DFT results

Q: What does r²SCAN give for ErFe3N4 [I-42m]?
A: The ρ is 7.65 g/cm3, the signed distance to the hull of all other phases (positive above) is 115 meV per atom and the DOS at EF is 0.28 per eV per atom.

Q: What does r2SCAN0 give for Li2Ca2NdLuF12 [P3]?
A: The ρ is 5.18 g/cm3 and the signed distance to the hull of all other phases (positive above) is 36 meV per atom.

Task: estimate the r2SCAN+rVV10 result for Au₂CoTe₅ [#15].
Answer: ρ 8.70 g/cm3, signed distance to the hull of all other phases (positive above) 24 meV per atom, energy of cohesion 3.24 eV per atom and DOS at EF 0.26 per eV per atom

Q: What does r2SCAN+rVV10 give for ScLaSb [#139]?
A: The ρ is 5.91 g/cm3, the energy of cohesion is 4.79 eV per atom and the DOS at EF is 0.698 per eV per atom.

Q: What does r²SCAN give for MoTaN [#129]?
A: The ρ is 13.06 g/cm3, the signed distance to the hull of all other phases (positive above) is 19 meV per atom, the energy of cohesion is 7.01 eV per atom and the DOS at EF is 0.23 per eV per atom.

Task: estimate the r²SCAN result for RuIr3 [P63/mmc].
Answer: ρ 20.03 g/cm3, signed distance to the hull of all other phases (positive above) 43 meV per atom, energy of cohesion 6.92 eV per atom and DOS at EF 1.04 per eV per atom

Task: estimate the r²SCAN result for GaPd₂Mn₃ [#12].
Answer: ρ 8.26 g/cm3, signed distance to the hull of all other phases (positive above) 60 meV per atom, energy of cohesion 3.84 eV per atom and DOS at EF 0.38 per eV per atom

Q: What does r2SCAN+rVV10 give for Zn₃Te₂Se [#9]?
A: The ρ is 5.62 g/cm3, the signed distance to the hull of all other phases (positive above) is 13 meV per atom and the energy of cohesion is 2.75 eV per atom.

Task: estimate the r2SCAN+rVV10 result for WLaO₅ [#63].
Answer: ρ 7.29 g/cm3, signed distance to the hull of all other phases (positive above) 133 meV per atom and energy of cohesion 6.57 eV per atom

Task: estimate the r²SCAN result for ScNbB₂O₆ [#148].
Answer: ρ 4.14 g/cm3, signed distance to the hull of all other phases (positive above) 105 meV per atom and energy of cohesion 6.82 eV per atom

Task: estimate the r2SCAN+rVV10 result for Ga₄Cu₇Sb₈ [#143] (spin-restricted).
Answer: ρ 6.60 g/cm3, energy of cohesion 3.35 eV per atom and DOS at EF 0.328 per eV per atom

Q: What does r2SCAN+D4 give for W₃Se₂S₁₂ [#1]?
A: The ρ is 4.48 g/cm3 and the signed distance to the hull of all other phases (positive above) is 50 meV per atom.

Task: estimate the r2SCAN+U result for Ni2WO5 [P-1].
Answer: ρ 7.35 g/cm3 and signed distance to the hull of all other phases (positive above) 28 meV per atom

Task: estimate the r²SCAN result for AlGe5 [Pmma] (no spin).
Answer: ρ 4.93 g/cm3, energy of cohesion 3.78 eV per atom and DOS at EF 0.086 per eV per atom

Task: estimate the r²SCAN result for Nb₂MgN₄ [#122].
Answer: ρ 5.12 g/cm3, signed distance to the hull of all other phases (positive above) 66 meV per atom and energy of cohesion 5.94 eV per atom

Q: What does r²SCAN give for Zr₃GaN₅ [#11] (spin-restricted)?
A: The ρ is 5.88 g/cm3 and the energy of cohesion is 6.37 eV per atom.

Task: estimate the r²SCAN result for CrTiB₄ [#191] (spin-restricted).
Answer: ρ 4.99 g/cm3, energy of cohesion 6.13 eV per atom and DOS at EF 0.498 per eV per atom

Q: What does r²SCAN give for ZrPdO₃ [#4]?
A: The ρ is 6.82 g/cm3, the signed distance to the hull of all other phases (positive above) is 78 meV per atom and the energy of cohesion is 6.06 eV per atom.

Task: estimate the r2SCAN+rVV10 result for La₄O₅ [#164].
Answer: ρ 6.07 g/cm3, signed distance to the hull of all other phases (positive above) 49 meV per atom and energy of cohesion 6.88 eV per atom

Q: What does r²SCAN give for Pd₃Co₅ [#123]?
A: The ρ is 10.14 g/cm3, the signed distance to the hull of all other phases (positive above) is 76 meV per atom, the energy of cohesion is 4.43 eV per atom and the DOS at EF is 0.77 per eV per atom.

Q: What does r2SCAN+U+rVV10 give for SnCoF₄ [#13]?
A: The ρ is 5.02 g/cm3 and the signed distance to the hull of all other phases (positive above) is 85 meV per atom.

Task: estimate the r2SCAN+rVV10 result for NiZn₃S₅ [#36].
Answer: ρ 4.22 g/cm3, signed distance to the hull of all other phases (positive above) 69 meV per atom and energy of cohesion 3.55 eV per atom

Task: estimate the r²SCAN result for Nb3C [C2/m].
Answer: ρ 8.00 g/cm3, signed distance to the hull of all other phases (positive above) 28 meV per atom, energy of cohesion 7.14 eV per atom and DOS at EF 0.62 per eV per atom

Q: What does r2SCAN+rVV10 give for ReGaI₆ [#2]?
A: The ρ is 5.52 g/cm3, the signed distance to the hull of all other phases (positive above) is 7 meV per atom and the energy of cohesion is 2.77 eV per atom.

In experiments on ZrN (NaCl type, Fm-3m), the cohesive energy is 7.25 eV per atom. In experiments on ZrN (rocksalt, Fm-3m), the density is 7.3 g/cm³ (X-ray density).
Q: What does r²SCAN give for ZrN (zirconium nitride) [#194]?
A: The ρ is 7.23 g/cm3, the energy of cohesion is 7.19 eV per atom and the DOS at EF is 0.10 per eV per atom.

Task: estimate the r²SCAN result for Y₁₆O₂₇ [#146] (spin-restricted).
Answer: ρ 4.97 g/cm3 and energy of cohesion 6.86 eV per atom

Q: What does r²SCAN give for Ir₅Mo₄Ge [#14]?
A: The ρ is 15.83 g/cm3, the signed distance to the hull of all other phases (positive above) is 63 meV per atom, the energy of cohesion is 6.48 eV per atom and the DOS at EF is 0.58 per eV per atom.

In the lab, ZrAl2 (P63/mmc) shows a density of 4.56 g/cm³ (C14, MgZn2 type Laves phase, calculated from X-ray cell).
Q: What does r²SCAN give for C14 ZrAl2 [P63/mmc]?
A: The ρ is 4.57 g/cm3, the signed distance to the hull of all other phases (positive above) is -55 meV per atom, the energy of cohesion is 4.90 eV per atom and the DOS at EF is 0.30 per eV per atom.

Experimentally, Ge0.30Se0.70 (alloy, amorphous) has a density of 4.34 g/cm³.
Q: What does r²SCAN give for Ge₃Se₇ [#9]?
A: The ρ is 4.26 g/cm3, the signed distance to the hull of all other phases (positive above) is 11 meV per atom and the energy of cohesion is 3.21 eV per atom.

Q: What does r²SCAN give for AlSi₃N₅ [#4]?
A: The ρ is 3.15 g/cm3, the signed distance to the hull of all other phases (positive above) is 86 meV per atom and the energy of cohesion is 5.89 eV per atom.

Task: estimate the r²SCAN result for CaCSbF [#6].
Answer: ρ 4.19 g/cm3, signed distance to the hull of all other phases (positive above) 76 meV per atom, energy of cohesion 5.07 eV per atom and DOS at EF 0.06 per eV per atom

Task: estimate the r²SCAN result for PbY2ZrO6 [R3].
Answer: ρ 6.37 g/cm3, signed distance to the hull of all other phases (positive above) 100 meV per atom and energy of cohesion 6.61 eV per atom